First-principles data

r2SCAN ΔSCF on r2SCAN+rVV10 geometries run on bare NiSi(010), in the setting Pnma, whose b is the shortest axis, surface Ni atom (bonded to 5 Si, and to I of the adsorbate; 0.1 Å above the adsorbate-free surface's top heavy atom) beside reacted TiI4 (split into I2Ti (on Ni and Si), I (on Si) and I (on Ni)), coverage 0.89 per nm² (remark: its lab check passed, but had no case like this; the thin slab distorts; the surface is metastable, as it has a lower form; other products may be lower) finished: XPS chemical shift of Ni 2p3/2 from the substrate component = -0.91 eV, Ni 2p3/2 XPS shift due to initial-state effects, measured from the substrate's own peak = -0.66 eV, ΔBE_final(Ni 2p3/2) vs. substrate peak = -0.25 eV
dielectric-dependent range-separated hybrid r2SCAN run on an adatom of Sn on free-standing monolayer 1T-HfS2 (remark: such values missed their lab check) finished: (1+/2+) level relative to the valence band maximum = 1.93 eV, (1+/2+) level's depth below the conduction band minimum = 1.12 eV, ε(+2/+1) − E_vac = -5.56 eV, (0/1+) level relative to the valence band maximum = 2.30 eV, (0/1+) level's depth below the conduction band minimum = 0.75 eV, ε(+1/0) − E_vac = -5.19 eV
ωB97M-V//ωB97X-D3(BJ) run on vapor-phase conversion of In(CH3)3 to In(CH3CH(CH3)O)(CH3)2 by protonolysis with CH3CH(CH3)OH (byproduct CH4) finished: transmission coefficient κ (Eckart tunneling, highest TS, 100 °C) = 3.4, transmission coefficient κ (Eckart tunneling, highest TS, 200 °C) = 2.1, transmission coefficient κ (Eckart tunneling, highest TS, 300 °C) = 1.7, transmission coefficient κ (Eckart tunneling, highest TS, 400 °C) = 1.4
vdW-DF2 run on Si(OEt)4 adsorbed on W(110), with half a layer of O in threefold hollows (2×1), non-dissociative adsorption, θ = 0.88 nm⁻² (remark: not checked against measurements) finished: binding energy to the surface (negative if bound) = -1.11 eV
LC-ωPBE-D3(BJ)/SMD//B3LYP-D4 run on Si–Si bond scission in SiH3-SiH3 (Si cluster model) by aqueous HF2⁻, 1 extra explicit H2O, 1 M etchant, associative mechanism (remark: this method missed its lab check; with so few waters the separated reactants lie too high, so the etchant seems too reactive) finished: Gibbs energy change ΔG for forming the prereaction complex from the separated reactants at 25 °C = 32.3 kJ/mol, free energy of the adduct intermediate relative to the isolated reactants at 25 °C = 67.3 kJ/mol, ΔG(TS2) vs. separated reactants (Si–Si cleavage, 2 H transfers, 25 °C) = 111.1 kJ/mol, G_rel of the product complex (25 °C, reference: infinitely separated reactants) = -65.7 kJ/mol
PBEsol on r2SCAN geometries run on additional silver atom in the amorphous Pd80Si20 matrix, seeded in the largest open-volume sites and relaxed, site-averaged (remark: not checked against measurements; a learned potential made the glass) finished: heat of solution relative to bulk Ag = 0.75 eV, solution energy at the easiest hop's saddle against bulk Ag = 1.75 eV
r2SCAN+rVV10 run on Au adatom on free-standing single-layer 1H-MoS2 under 6% biaxial tensile strain, with one S vacancy in the top face and one in the bottom face as close as possible, adsorption site, 79-atom periodic sheet finished: energy of the highest occupied state referenced to the atom-side vacuum level = -5.70 eV, LUMO energy relative to the vacuum level on the atom's side = -5.29 eV
LDA on r2SCAN+rVV10 geometries run on ferroelectric Pca2_1 Hf0.5Zr0.5O2(001) film sandwiched between O-terminated RuO2(100) electrodes under short-circuit conditions, 8 cation planes thick, ordered alloy, rutile RuO2 strained to fit the film, abrupt single-domain model, polarization counted from cubic fluorite, with 1/2 O removed and 1/2 N added for each outermost cation at its top interface, polarized away from the top interface (remark: not checked against measurements; an electrode reconstructed; sensitive to spin) finished: internal electric field along the film normal (positive along the polarization) = -5.1 MV/cm
r2SCAN ΔSCF on r2SCAN+rVV10 geometries run on bare β-Ga2O3(010), surface Ga atom (bonded to 3 O, and to O of the adsorbate; level with the adsorbate-free surface's top heavy atom) beside reacted AlMe2(OiPr) (split into C4H10AlO (on Ga and O) and CH3 (on Ga)), coverage 0.73 per nm² (remark: its lab check passed, but had no case like this; the surface is metastable, as it has a lower form; other products may be lower) finished: XPS chemical shift of Ga 2p3/2 from the substrate component = 0.39 eV, Ga 2p3/2 XPS shift due to initial-state effects, measured from the substrate's own peak = 0.38 eV, ΔBE_final(Ga 2p3/2) vs. substrate peak = 0.01 eV
BEEF-vdW on rev-vdW-DF2 geometries run on pristine (001) facet of monoclinic-phase WO3, ordered monolayer of the carboxylic acid C8H8O2 (R-COOH → RCOO* + H*, R = benzyl, H* on a surface anion), 1.84 × 10¹⁴ molecules/cm², 1 per cell (remark: this kind of calculation missed its lab check; such changes were mostly too negative; protons moved, so the layer isn't quite the equation's product) finished: coating-induced vacuum level shift without band bending = -1.27 eV
r2SCAN+rVV10 run on α-cristobalite SiO2(101) with 4.9 single silanols per nm², band of the Hf-N stretch of N bonded to two C and Hf (mixed with the rock of CH3 bonded to N; symmetric N-C stretch of CH3 bonded to N; one mode per cell) at the reacting site after the step O-H* + HfCp(NMe2)3 → O-Hf(NMe2)3* + CpH, 1.6 nm² cell (remark: not checked against measurements; the product may have lower forms) finished: infrared intensity per cell for polarization perpendicular to the surface = 8.7 km/mol
HSE run on cubic GaP, substitutional titanium impurity at the gallium site, total magnetization (μB): 0 for q = +1, 1 for q = 0 (remark: such barriers missed their lab check, and real ones can be far lower) finished: classical barrier for hole capture at charge state 0 (configuration-coordinate diagram) = 0.29 eV, Marcus barrier for hole capture in charge state 0 = 0.27 eV
PBEsol on HSE06 geometries run on zinc-blende GaAs (space group F-43m), interstitial Fe, charge +2, spin 2, about C3v symmetry, nucleus: As with 4 Ga at 2.43 to 2.46 Å, 4.7 Å from the atom with the most spin, mean of 3 alike (remark: the isotropic part lacks core polarization; in a test radical the isotropic part was over 25% off the all-electron value) finished: isotropic part of the ⁷⁵As hyperfine interaction = 2.68 MHz, b(⁷⁵As) (anisotropic hf term, A∥ = a + 2b) = 1.00 MHz
r2SCAN+rVV10 run on Ca/Nb co-doped zinc-blende GaN (25% Ca and 12.5% Nb, as fractions of cation sites), fully relaxed, single Ga30Ca12Nb6N48 SQS finished: effective coordination of N atoms = 3.3, average length of bonds to N = 1.981 Å
HISS run on C on O's site near the interface of amorphous Al2O3 on β-Ga2O3(-201), depth 0.8 Å in β-Ga2O3 (from interface 1) (remark: one site in one model; a metastable level in HSE06; the same calculation in HSE06 missed its lab check) finished: thermodynamic transition level ε(+1/0) relative to the β-Ga2O3 VBM = 2.44 eV
HSE06 on r2SCAN geometries run on In-Ga-Zn oxide (amorphous, 2:1:2 metal atomic ratio), In atom (bonded to 5 O at 2.05 to 2.29 Å), quenched sample no. 5, free of defects (remark: such values missed their lab check, which had only other elements; a learned potential made the glass) finished: nuclear quadrupole interaction constant C_Q(¹¹⁵In) = 236 MHz